Calculated properties

MACE-MPA-0 (machine-learned potential) run on Bi3ScO4Se2 (Amm2, #38) finished: atomic volume = 18.4 Å³ per atom